| Crystal | Symmetry | Case | Functional | Remark | Result |
|---|---|---|---|---|---|
| elementary step CH2CHCH* → C2H2* + CH2* on Ni-terminated δ-phase Ni2Si(100) (b < a < c setting) | - | - | harmonic transition-state theory on r2SCAN+rVV10//rev-vdW-DF2 | the same calculation in rev-vdW-DF2 missed its lab check on barriers; the surface itself rearranges | log₁₀ of the forward rate constant k_f (s⁻¹) at 200 °C 1.0; log₁₀ of the forward rate constant k_f (s⁻¹) at 300 °C 3.0; log₁₀ of the forward rate constant k_f (s⁻¹) at 400 °C 4.5; log10 of the site-normalized backward rate constant in s⁻¹ at unit coverages, 300 °C 6.8 |
| single gold adatom on suspended monolayer WSe2 (1H polytype) without defects | - | - | RPBE on r2SCAN+rVV10 geometries | the same calculation in r2SCAN+rVV10 missed its lab check | E_sheet + E_free atom − E_sheet+atom at the most stable site 0.25 eV; energy of the transition state for crossing the sheet, with the free atom as zero 4.96 eV |
| pristine Cu(111) | - | reaction Hf(MeCp)2Me(OMe) → Hf(MeCp)2(OMe)* + Me* (Hf(MeCp)2Me(OMe) = methoxo(methyl)bis(methylcyclopentadienyl)hafnium) at a full inhibitor layer of pyridine (bound by pyridine → C5H4N* + ½ H2; 4.7 per nm²), less one molecule per cell,, at a gas pressure of 10 Pa, in a 1.48 nm² simulation cell | transition-state theory on optB88-vdW//r2SCAN+rVV10 | not checked against measurements; no saddle was found; the products lie above the transition state; with estimated vibrations | log10(forward TOF / s⁻¹) at 250 °C, without the back reaction -5.6 |
| gas-phase DEA channel InF3(CO) + e⁻ → InF2(CO)⁻ (as loosely bound fragments) + F | - | - | r2SCAN-D4//ωB97X-D3(BJ) | not checked against measurements | thermodynamic energy threshold E_thr at 0 K 1.55 eV |
| gas-phase dissociative ionization e⁻ + IrMeCl3 → IrMeCl2⁺ + Cl + 2 e⁻ | - | - | ωB97M-V//ωB97X-D3(BJ) | not checked against measurements; a ground state's spin is unsure | thermodynamic energy threshold E_thr at 0 K 11.72 eV |
| Fe(CO)2⁻ formation by gas-phase elimination of atomic Br from FeBr(CO)2⁻ | - | - | ωB97M-V//ωB97X-D3(BJ) | not checked against measurements; unsure, as CCSD(T) disagrees; spin-contaminated; a ground state's spin is unsure | energy of dissociation at 0 K 4.65 eV |
| SiCl3I on Si-terminated NbSi2(10-12) | - | - | detailed balance with unit sticking on r2SCAN+rVV10//rev-vdW-DF2 | the same calculation in rev-vdW-DF2 missed its lab check on binding energies | log10 of the desorption rate constant in s⁻¹ at 200 °C 11.3; log10 of the desorption rate constant in s⁻¹ at 300 °C 12.1; log10 of the desorption rate constant in s⁻¹ at 400 °C 12.7 |
| bare W(110) surface | - | surface W atom (bonded to 10 W, and to Mo and Cl of the adsorbate; 0.1 Å above the adsorbate-free surface's top heavy atom; one of 4 alike) beside the adsorbed product of the step MoCl4* → MoCl3* + Cl* (earlier: MoCl5 dissociates at its bond to Cl), adsorbate coverage of 0.88 per nm² | PBEsol ΔSCF on r2SCAN+rVV10 geometries | its lab check passed, but had no case like this; the product may have lower forms | W 4f7/2 BE (vs. E_F, one-point calibration to experiment) 31.34 eV; W 4f7/2 BE shift from the substrate signal -0.05 eV |
| bare GaAs(110) | - | band of the Hf-Cl stretch of Cl bonded to Hf (the higher in wavenumber of 2 such; one mode per cell) at the reacting site after the step HfCl4 → HfCl3* + Cl*, 1.4 nm² cell | r2SCAN+rVV10 | the product may have lower forms | average bond length for the stretching mode 2.285 Å; Cartesian force constant of the bonded pair projected onto the bond axis 17.6 eV/Å² |
| reactant complex (RC) for CH3C(O)OH + Si(O)(OSiH3)3 → CH2C(O)OH + Si(OH)(OSiH3)3 in the gas phase | - | doublet; second reactant: a molecular model of a non-bridging oxygen, which is an Si-O radical; surface modeled: silica | ωB97M-V//ωB97X-D3(BJ) | not checked against measurements | enthalpy at 298 K with respect to the infinitely separated reactants -55.2 kJ mol⁻¹ |
| O elimination from cyclo[CH(O)CH2CH2CHCHCH]* on Ru(0001) to give chd* + O* | - | chd: 1,3-cyclohexadiene | r2SCAN+rVV10//rev-vdW-DF2 | the same calculation in rev-vdW-DF2 missed its lab check | energy barrier for the surface reaction from the adsorbed initial state 0.72 eV |
| gallium(III) nitride | - | vacancy on N's site, charge state +3, free-carrier scattering neglected, directionally averaged | r2SCAN + T-matrix and Boltzmann transport | this method missed its lab check on dopants that give free carriers; the defect's scattering is probably a little low; a lower structure may have been missed; this charge state may not be the stable one | n_defect for a 10% reduction in κ_L at 300 K 3.9e+18 cm^-3; n_defect for a 50% reduction in κ_L at 300 K 5.4e+19 cm^-3 |
| cubic IrAl | Pm-3m, #221 | free-standing 1.47 nm diameter [100] nanowire, wire stoichiometry Al19Ir19, 38 atoms in the 1D unit cell, temperature 300 K, axial current flow | RPBE on rescaled r2SCAN geometries | not checked against measurements | ballistic electrical conductance for a chemical potential shift of -0.2 eV 14.8 G₀; ballistic electrical conductance for a chemical potential shift of -0.1 eV 13.7 G₀; ballistic electrical conductance for a chemical potential shift of +0.1 eV 15.0 G₀; ballistic electrical conductance for a chemical potential shift of +0.2 eV 14.9 G₀ |
| (100) surface of AgCl | - | reaction Ag(PMe3)2* + Cl* → Ag vacancy + AgCl(PMe3)2(g) at a top Ag atom (originally bonded to 4 Cl), A = 1.81 nm² per surface cell | ωB97M-V//r2SCAN+rVV10 | not checked against measurements; a state is an ion pair, not a neutral adsorbed molecule; a state may be metastable; the whole slab distorted, so it may not be the real surface | energy to desorb the etch product 2.69 eV |
| cubic elemental silver | Fm-3m, #225 | Pd on Ag's site at the top of the slip by 1/6[11-2] on (111) | r²SCAN | - | Q_Bader(Pd), site nearest the fault plane -0.24 e; nearest-neighbor distance of Pd on the site nearest the fault plane 2.815 Å; net atomic charge of Pd from Bader analysis, far from the fault -0.24 e; Pd nearest-neighbour distance far from the fault plane 2.881 Å; relaxation volume Ω_rel in the bulk-like region distant from the fault -3.0 Å^3 |
| amorphous InGaZnO_x (In/Ga/Zn molar ratio 4/1/1) | - | O atom (bonded to 3 In and 1 Ga; 3.68 Å from the defect) at an O vacancy (charge 0; the missing O was bonded to 1 In and 2 Ga; nearest metals Ga at 1.4 Å, In at 1.9 Å, Ga at 2.0 Å, In at 3.5 Å and In at 3.6 Å) | r²SCAN | not checked against measurements; a learned potential made the glass; with the core hole its sign may differ | initial-state contribution to the O 1s binding energy shift from the average over O atoms in the defect-free film 0.30 eV; initial-state O 1s core-level binding energy shift relative to the same atom in the defect-free structure 0.09 eV |
| In on Si's site near the interface of SiO2 on Si(001) | - | at a depth of 3.6 Å in the Si from interface 1 | TASK | one site in one model; the same calculation in HSE06 missed its lab check | Fermi energy relative to the Si VBM at which charge states 0 and -1 are equally stable 0.13 eV |
| added Al atom in a-ZrSiO4 | - | +3 charge state, Fermi level at the middle of the gap, averaged over supercells using the most stable site in each | HSE06 on r2SCAN geometries | not checked against measurements; a learned potential made the glass | solution energy (atomic Al reference) -8.00 eV |
| a-Si3N4 with 4.3 NH2/nm² and 4.3 NH/nm² | - | reaction N-H* + Hf(NMe2)4 → N-Hf(NMe2)3* + HNMe2 (Hf(NMe2)4 = tetrakis(dimethylamido)hafnium) at a full inhibitor layer of 2,2,6,6-tetramethyl-3,5-heptanedione (enol) (bound by Hthd + NH2* → C11H19O2* + NH3; 1.7 per nm²), less one molecule per cell,, at a gas pressure of 10 Pa, in a 1.16 nm² simulation cell | transition-state theory on rev-vdW-DF2//r2SCAN+rVV10 | not checked against measurements; its edge-sharing tetrahedra may be unusually reactive; one patch of a glass that a learned potential made; the reference layer relaxed to a lower form; the slab has a lower form; with estimated vibrations | Arrhenius activation energy E_a with the adsorbed state as initial state, T = 250 °C 1.16 eV; log10 of the rate constant from the adsorbed state in s⁻¹ at 250 °C -3.8; base-10 logarithm of the reverse rate coefficient in s⁻¹ at 250 °C 4.2; log10 of the fraction of impinging molecules that react at 250 °C -15.0 |
| reaction [Zr(OH)2(H2O)6]²⁺ + C2H5NO2 ⇌ [Zr(C2H5NO2)(OH)2(H2O)4]²⁺ + 2 H2O in aqueous solution | - | ligand, in any protonation state: glycinate | DLPNO-CCSD(T)/CBS//B3LYP-D4 plus ωB97M-V/SMD solvation with no outer waters | not checked against measurements, and ωB97M-V/SMD's mean absolute error on binding constants is 8.1 log units | logarithmic equilibrium constant log K at 25 °C 7.6 |
| polar orthorhombic Hf0.5Zr0.5O2 (space group 29) with cation-site Sc at 6.25% and compensating O vacancies on 1.56% of the O sublattice | - | in-plane lattice fixed to the polar phase's (001) plane at +1% biaxial strain, most stable orientation of this phase, one Hf15Zr15Sc2O63 special quasirandom structure | HSE06 on r2SCAN+rVV10 geometries | not checked against measurements | computed band gap E_g (counting any defect levels) 5.04 eV |
| CuAl2 | I4/mcm | jump of one host Cu atom into a neighboring Cu vacancy, 4.24 Å jump with fractional vector -0.5, -0.5, 0 | r2SCAN + a wind-force scattering model | this method missed its lab check; the jump passes through an intermediate minimum | K (= Z*_w·ρ, j ∥ jump direction, negative along the electron flow) -111 uOhm cm |
| clean CoSi2(111) surface with Si–Co–Si trilayer termination | - | surface Co atom (bonded to 7 Si, and to Cl of the adsorbate; 0.5 Å below the adsorbate-free surface's top heavy atom) beside reacted WCl5 (split into Cl2W (on Co and Si), 2 × Cl (on Si) and Cl (on Co and Si)), adsorbate coverage of 0.91 per nm² | PBEsol ΔSCF on r2SCAN+rVV10 geometries | its lab check passed, but had no case like this; other products may be lower | Co 2p3/2 BE shift from the substrate signal -0.19 eV |
| the gas-phase reaction NbCl4I → NbCl4 + I | - | - | a collision-limit estimate on r2SCAN-D4//PBE0-D3(BJ) | not checked against measurements | upper limit of log10 k∞ (k∞ in s⁻¹) at 200 °C -0.8; upper limit of log10 k∞ (k∞ in s⁻¹) at 300 °C 2.2; upper limit of log10 k∞ (k∞ in s⁻¹) at 400 °C 4.4 |
| gas-phase ligand exchange Pt(MeCp)(CH3)3 + AlH3 → PtH(CH3)3 + AlH2(MeCp) | - | - | ωB97M-V//ωB97X-D3(BJ) | not checked against measurements; a species has a lower, rearranged form | enthalpy change from reactants to products at 298 K 87.7 kJ mol⁻¹; Gibbs free energy of the products relative to the reactants at 100 °C and 1 bar 69.5 kJ mol⁻¹; Gibbs free energy of the products relative to the reactants at 200 °C and 1 bar 64.4 kJ mol⁻¹; Gibbs free energy of the products relative to the reactants at 300 °C and 1 bar 59.2 kJ mol⁻¹; Gibbs free energy of the products relative to the reactants at 400 °C and 1 bar 54.0 kJ mol⁻¹ |
| 4H-silicon carbide | P6_3mc, #186 | C monovacancy (V(C)), C k-site, spin moment 1 μB at q = +1, 0 μB at q = 0, not the ground-state structure at q = 0 but a metastable one | r²SCAN | a lower electronic state was found; such energies were too low in their lab check | vertical photoluminescence energy for electron capture at charge +1 0.53 eV; vertical absorption energy for exciting an electron from the defect at charge 0 to the conduction band 1.83 eV; vertical emission energy for radiative hole capture at charge state 0 0.78 eV; vertical absorption energy for exciting a valence band electron to the defect at charge +1 2.08 eV |
| dissociative ionization of gas-phase ReO3H by electron impact to give ReO2H⁺ + O + 2e⁻ | - | - | r2SCAN-D4//ωB97X-D3(BJ) | not checked against measurements | thermodynamic energy threshold E_thr at 0 K 16.25 eV |
| gaseous GaH(OiPr) | - | name: hydrido(isopropoxo)gallium | PBE0-D3(BJ)//ωB97X-D3(BJ) | not checked against measurements | IP_vert 7.79 eV; adiabatic ionization energy (AIE) 6.81 eV; vertical electron affinity 0.89 eV; EA_ad 1.49 eV; anion VDE 1.88 eV |
| oxidative attack of H2O2 on the Ge–Te bond of the GeH2(OH)–TeGeH3 cluster model of GeTe in water | - | explicit solvation by 3 extra waters, 1 molar etchant, oxidation in more than one elementary step | PBE0-D3(BJ)/SMD//B3LYP-D4 | this method missed its lab check; B3LYP-D4 and ωB97M-V disagree, so the saddle may be misplaced | Gibbs free energy barrier at 25 °C (largest rise from the reactants or any preceding minimum) 92.8 kJ mol⁻¹; log10 of the reaction rate per bond in 1/s from the Eyring equation at 25 °C with 1 M etchant -3.5 |
| contact between two (110) faces of MoSi2 in the C11b structure separated by 7.1 oxygen atoms per square nanometre | - | stack given from the bottom upwards, close-packed rows aligned | LAK + Landauer transport | the same calculation in r2SCAN missed its lab check on sharp joins of pure metals; an idealized interface; sensitive to the cell, as the crystal has few channels; a lower structure may exist | RA product 20.0 fΩ m²; mean reflection coefficient for electrons 67.6 %; Landauer conductance per unit cross-sectional area 0.03377 ×10¹⁵ S/m² |
| amorphous InGaZnO_x (In/Ga/Zn molar ratio 1/2/1) | - | O atom (bonded to 3 In and 1 Zn; 3.37 Å from the defect) at an O vacancy (charge +2; the missing O was bonded to 2 In and 1 Ga; nearest metals In at 2.4 Å, Ga at 2.6 Å, Ga at 2.8 Å, In at 3.0 Å and Ga at 3.2 Å) | r²SCAN | such values missed their lab check; a learned potential made the glass | ¹⁷O quadrupole coupling C_Q (eQV_zz/h) -3.70 MHz; η_Q 0.22 |
| isolated N⁰–N⁰ atom pair | - | collision treated classically, repulsive wall only, lowest state found, as a function of relative translational energy | scalar-relativistic MP2 | not checked against measurements | transport cross section at 100 eV 1.11 Å²; transport cross section at 300 eV 0.630 Å² |